Computed values

## GeTe2 (germanium ditelluride) in #122, (110) facet, 16.4 Å slab
r²SCAN results
electron affinity: 4.92 eV

## LiZnPO4 in I-4, (100) surface, 11.8 Å film
optB88-vdW results
electron affinity: 3.72 eV

## ordered Mg0.2Cd0.8S(100) in #119, 6.2 Å slab
PBEsol results
electron affinity: 4.00 eV

## AlIn2NP2(100) in #44, 9.4 Å slab
HSEsol results
electron affinity: 4.08 eV

## ordered InGaS2.5Se0.5(100) in #5, 13.9 Å slab
PBEsol results
remark: doubtful: the cells may differ in a second way, such as a distortion that only some of them made, so their differences needn't come from the stated change
electron affinity: 5.24 eV

## ordered In0.75Ga0.25P(100) in #121, 5.8 Å slab
HSE06 results
electron affinity: 4.02 eV

## tetragonal TlS in I4/mcm, (101) surface, 10.2 Å film
SCAN results
electron affinity: 3.70 eV

## brookite titanium(IV) oxide(010), 13.8 Å slab
SCAN results
electron affinity: 5.42 eV
measured: TiO2 (rutile, P42/mnm): electron affinity 4 eV (single crystal, derived from Au barrier height, assuming effective mass 9 m0, Au Schottky barrier)

## BiSF in P63mc, (11-20) surface, 6.0 Å film
r2SCAN+rVV10 results
electron affinity: 3.26 eV

## KTlCl4 in I41/a, (001) surface, 11.3 Å film
PBEsol results
electron affinity: 5.16 eV

## SnKFI2 in #11, 2D slab, 1L nanosheet
rVV10 results
electron affinity: 3.04 eV

## FeRuSrO6(11-20) in #149, 5.0 Å slab
PBEsol results
electron affinity: 5.33 eV